1. the C40 NbSi2(0001) / 7 atomic planes of N-terminated rock-salt TiN(111) / C40 NbSi2(0001) junction, listed from the bottom up, matched at 3:7:3 surface cells, strained by up to 3.3%, each crystal's close-packed rows turned from the last one's by 17° then 17°: r2SCAN meta-GGA (remark: this method missed its lab check; an idealized interface) lower-interface work of adhesion, NbSi2/TiN 2.65 J m-2